First-principles data

1. trigonal Na₂BaMgPNO₈ (P3, trigonal): PBEsol+D3 (remark: doubtful: it includes the strain energy of another functional's geometry) Na₂BaMgP₂O₈–Na₂BaMgN₂O₈ mixing energy (P-3 endmembers as reference) 7.898 meV/atom